Calculated properties

PET-OMat-S (machine-learned potential) predicts that trigonal Ge<sub>2</sub>V<sub>2</sub>Te<sub>5</sub> in P-3m1 (P-3m1 ordering, 43% unlike pairs) (remark: doubtful: it includes the strain energy of another functional's geometry) has a configurational energy relative to the ordered P-3m1 structure containing 29% unlike pairs of -22.19 meV atom⁻¹. PBE predicts that trigonal Ge<sub>2</sub>Au<sub>2</sub>Te<sub>5</sub> in P-3m1 (P-3m1 ordering, 0% unlike pairs) (remark: doubtful: it includes the strain energy of another functional's geometry) has a configurational energy relative to the ordered P-3m1 structure containing 29% unlike pairs of 2.522 meV atom⁻¹.